DFT results

InGa$_{2}$P$_{3}$ [P3m1] by PET-OMat-S+D3(BJ) (machine-learned potential) → volume 21.9 Å³ per atom
full-Heusler TiRu$_{2}$Al by r2SCAN → computed E$_{g}$ 0.00 eV
cubic Cs3Sb [Fm-3m], +2.4% uniaxial strain along [110] by PBE → effective mass of electrons 0.18 m₀
CdSnSe2 [P-6m2] by LDA → volume 31.6 Å³ per atom
Si$_{4}$SSe$_{7}$ [C2] by LDA → formation energy -0.42 eV per atom
MgBa$_{2}$TeO$_{6}$ [Fm-3m], keeping the MgPb$_{2}$TeO$_{6}$ lattice by HSE06 → computed E$_{g}$ 3.92 eV
Al3B5As8 [P3m1] by r2SCAN+D3(BJ) → formation energy 0.18 eV per atom
SnGeSi [Cm], ε$_{biax}$ = +1.6% in the (001) plane, all other strains zero by PBE → energy difference ΔE with respect to the unstrained lattice 5.203 meV/atom, mean in-plane normal stress in the tension-positive convention 2.016 GPa
kesterite Cu$_{2}$HgSnSe$_{4}$ by PBEsol+D3(BJ) → wavenumber of the lowest-lying optical phonon at the Brillouin zone centre (negative if imaginary) 29.49 cm-1
NbMoO$_{5}$ [I4mm] by r2SCAN (remark: doubtful) → volume 18.2 Å³ per atom
Na4Ca2CS2 [P4/mmm] by PBE → formation energy -0.25 eV per atom
Mn2TiSnO6 [R3], on the lattice of Mn2ZrSnO6 by PBE → nearest-neighbor distance averaged over all atoms 2.035 Å, average distance from the Ti site to its 6 nearest neighbors 2.058 Å